{"formula": "MgCdAs4", "sg": "F222", "case": "1 + 1 superlattice", "xc": "GGA-PBEsol", "harmonic average of the effective mass of holes over crystal directions [mₑ]": 0.206, "GH [GPa]": 17.65, "Hill-averaged Young's modulus [GPa]": 46.58, "highest Γ-point phonon frequency of the simulation cell [cm-1]": 271.0, "Poisson's ratio νH in the Hill approximation": 0.320, "polycrystalline longitudinal elastic wave velocity vl [km s⁻¹]": 3.652}
{"formula": "LuSi2NbO8", "sg": "No. 119", "xc": "PET-OMAD-S (machine-learned potential)", "bulk elastic modulus [GPa]": 209}
{"formula": "NaCl-type lanthanum phosphide", "xc": "GGA-PBEsol", "Poisson's ratio νH in the Hill approximation": 0.253, "polycrystalline longitudinal elastic wave velocity vl [km s⁻¹]": 5.128, "S-wave velocity of the polycrystalline material [km s⁻¹]": 2.949, "θD^el [K]": 326.3}
{"formula": "Hf2RuCu", "sg": "No. 225", "xc": "optB88-vdW", "volume [A^3/atom]": 17.1}
{"formula": "BiSbSe3", "sg": "No. 11", "xc": "HSE", "calculated density [g/cm^3]": 6.029, "mean nearest-neighbor separation [Å]": 2.736, "lattice parameter along the a axis [Å]": 7.190, "lattice parameter b [Å]": 4.068, "c-axis lattice parameter [Å]": 10.85, "lattice angle β of the conventional cell [°]": 99.86}
{"formula": "NOClF4", "sg": "No. 108", "case": "at 3 GPa", "xc": "r2SCAN+D4", "volume [A^3/atom]": 12.6}
{"formula": "TiCrRu6", "sg": "No. 123", "xc": "GGA-PBEsol", "second-order elastic constant C33 [GPa]": 433.6, "second-order elastic constant C44 [GPa]": 198.1, "highest Γ-point phonon frequency of the simulation cell [cm-1]": 244.8, "Poisson's ratio νH in the Hill approximation": 0.284, "polycrystalline longitudinal elastic wave velocity vl [km s⁻¹]": 6.653, "S-wave velocity of the polycrystalline material [km s⁻¹]": 3.652}
{"formula": "rock-salt indium phosphide", "sg": "No. 225", "xc": "HSE", "formation energy from the elements [eV/atom]": -0.02, "experiment": "InP (F-43m): formation enthalpy -22.3 kcal/mol (298 K)"}
{"formula": "Cu6SnGe", "sg": "P-6m2", "xc": "SevenNet-0 (machine-learned potential)", "volume [A^3/atom]": 13.7}
{"formula": "PtNi5", "sg": "No. 187", "xc": "revTPSS", "electronic DOS in a window of about ±0.2 eV centered on the Fermi energy [states/eV per atom]": 1.923, "spin polarization near the Fermi level [%]": -81.64, "maximum local spin moment [Bohr magnetons]": 0.739}
{"formula": "BaCaAu2Sb2", "sg": "No. 164", "xc": "r²SCAN", "lowest optical phonon frequency at Γ (imaginary shown as negative) [cm-1]": 37.27}
{"formula": "Ta2MoCB2", "sg": "No. 6", "xc": "r2SCAN+D3(BJ)", "volume [A^3/atom]": 11.5}
{"formula": "Ca3MgCuAg", "sg": "No. 139", "xc": "HSE", "electronic DOS in a window of about ±0.4 eV centered on the Fermi energy [states/eV per atom]": 0.614, "GH [GPa]": 13.51, "Hill-averaged Young's modulus [GPa]": 35.23, "highest Γ-point phonon frequency of the simulation cell [cm-1]": 197.8, "ΔH_mix relative to Ca3MgAg2 (P4/mmm) and Ca3MgCu2 (P4/mmm) [meV/atom]": 4.958, "Poisson's ratio νH in the Hill approximation": 0.304}
{"formula": "Ti4PtAg", "sg": "P4/mmm", "xc": "AM05", "electronic DOS in a window of about ±0.2 eV centered on the Fermi energy [states/eV per atom]": 0.603}
{"formula": "AuZn5", "sg": "No. 189", "case": "at 7.5 GPa", "xc": "r²SCAN", "volume [A^3/atom]": 13.7}
{"formula": "YPt5Al2", "sg": "No. 139", "xc": "GGA-PBEsol", "second-order elastic constant C33 [GPa]": 266.1, "second-order elastic constant C44 [GPa]": 94.16, "Poisson's ratio νH in the Hill approximation": 0.325, "polycrystalline longitudinal elastic wave velocity vl [km s⁻¹]": 4.480, "S-wave velocity of the polycrystalline material [km s⁻¹]": 2.280, "θD^el [K]": 305.0}
{"formula": "Ag2SnSTe2", "sg": "No. 36", "xc": "PET-OMat-S (machine-learned potential)", "volume [A^3/atom]": 30.9}
{"formula": "TaAs", "sg": "Immm", "xc": "MS2", "theoretical band gap [eV]": 0.00}
{"formula": "Rh2O3(II)-type alumina", "xc": "HSE", "theoretical lowest direct band-gap energy E_dir [eV]": 7.504, "experiment": "Al2O3 (α (sapphire), R-3c): band gap 8.8 eV"}
{"formula": "Ga2AlB2N5", "sg": "No. 8", "xc": "r²SCAN", "formation energy from the elements [eV/atom]": -0.84}
{"formula": "Hf2RuN3", "sg": "No. 71", "xc": "r²SCAN", "remark": "without LO-TO splitting", "highest phonon wavenumber at q = 0 (without LO–TO splitting) [cm-1]": 609}
{"formula": "KBiW2O8 (potassium bismuth tungstate)", "sg": "No. 82", "case": "same cell size and shape as AgBiW2O8", "xc": "DD-r2SCANH+SOC", "theoretical lowest direct band-gap energy E_dir [eV]": 4.843}
{"formula": "Nb3Ru", "sg": "No. 225", "xc": "PET-OMAD-S (machine-learned potential)", "polycrystalline longitudinal elastic wave velocity vl [km s⁻¹]": 5.577, "S-wave velocity of the polycrystalline material [km s⁻¹]": 2.793, "θD^el [K]": 368.2}
{"formula": "TaW2Mo", "sg": "No. 71", "case": "at 4 GPa", "xc": "HSE", "theoretical band gap [eV]": 0.00}